We ran HSE06 ΔSCF on a Hf atom (bonded to 6 O at 2.04 to 2.22 Å; 5.2 Å from the defect's centre; at the interface) at an O vacancy with added N (charge +4; spin moment 1 μB; at the interface) in a stack of a-HfO2-coated a-InGa3Zn2O8 (remark: atoms' shifts narrowly missed their lab check; one small model of the interface; the mean of any spin-split line; includes a wider rearrangement of the stack; atoms move off their sites; the frozen core made Hf's shifts 21% too large in test molecules) and found that its core-level Hf 4f binding-energy shift (relative to the same atom without the defect) is 0.97 eV.
We ran PBEsol ΔSCF on HSE06 geometries on a Hf atom (bonded to 1 H at 1.90 Å and 6 O at 1.98 to 2.50 Å; bonded to the added H; 3.5 Å into the amorphous HfO2 from the interface) at interstitial H (charge -1; 2.9 Å into the amorphous HfO2 from the interface) in a stack of a-HfO2-coated a-SiO2 (remark: atoms' shifts narrowly missed their lab check; one small model of the interface; includes a wider rearrangement of the stack; the frozen core made Hf's shifts 21% too large in test molecules) and found that its core-level Hf 4f binding-energy shift (relative to the same atom without the defect) is -0.43 eV, its initial-state part of the Hf 4f shift (relative to the same atom without the defect) is -0.32 eV and its final-state (screening) part of the Hf 4f shift (relative to the same atom without the defect) is -0.11 eV.
When a Hf atom (bonded to 6 O at 2.02 to 2.16 Å; 2.4 Å from the defect's centre; 3.9 Å into the orthorhombic Hf0.5Zr0.5O2 from the interface) at an O vacancy (charge +2; 4.5 Å into the orthorhombic Hf0.5Zr0.5O2 from the interface) in a stack of interface model of orthorhombic Hf0.5Zr0.5O2(100) on a-SiO2 is calculated with r²SCAN ΔSCF on HSE06 geometries (remark: atoms' shifts narrowly missed their lab check; one small model of the interface; the alloy is an ordered stand-in; includes a wider rearrangement of the stack; the frozen core made Hf's shifts 21% too large in test molecules), the core-level Hf 4f binding-energy shift (relative to the mean line inside the orthorhombic Hf0.5Zr0.5O2 without the defect) is 0.29 eV.